DFT results

Compound & Space group & Case & Method & Ionization energy [eV] \\
\hline
Ba2OS & R-3m, #166 & (11-20) surface, 8.3-Å-thick slab & HSEsol & 4.46 \\